First-principles data

Compound, Symmetry, Case, Method, Remark, Ionization energy [eV]
B2NP (11-20) surface, No. 160, thickness t = 7.3 Å, PBEsol, -, 5.07
wurtzite boron nitride (11-20) surface, -, thickness t = 5.1 Å, r2SCAN, -, 6.83
chalcopyrite CuTlSe2 (110) surface, -, thickness t = 4.1 Å, WC, -, 4.99
Sn2Ge2SeS3, -, free-standing 2D crystal, rev-vdW-DF2, doubtful, 4.98